Simulation summary

| Formula | Space group | Case | Method | Atomic volume [A^3/atom] |
|---|---|---|---|---|
| monoclinic Fe₃Mn | C2/m, monoclinic | under uniaxial strain of -0.75% in the [100] direction | MEAM (force field) | 11.9 |